cubic indium sesquioxide, Ca<sub>In</sub>, charge +1, spin 1, on the In site with 6 O at a mean 2.18 Å, about Ci symmetry, nucleus: In with 5 O at 2.08 to 2.21 Å, 2.55 Å from the atom with the most spin, mean of 2 alike by PBEsol on HSE06 geometries (remark: a lower, rearranged state exists; the isotropic part lacks core polarization) → isotropic ¹¹⁵In hyperfine coupling a -59.3 MHz, axial ¹¹⁵In hyperfine coupling b (A∥ = a + 2b) -0.79 MHz